Calculated properties

## spinel CoFe2O4 (space group Fd-3m)
r²SCAN+U results
mean atomic volume: 11 A^3/atom